Compound; Space group; System; Functional; Result
Mn3RbO6; C2/m, No. 12; species: O2; a search for the first reaction (r2SCAN), in part estimated by learned potentials; "negative of the reaction energy for O2 uptake 2.15 eV per molecule; first-step O2 uptake by mass 2.5 %"
GaReSi; P4/nmm, No. 129; -; PBE; magnetic moment 0.00 μ_B/atom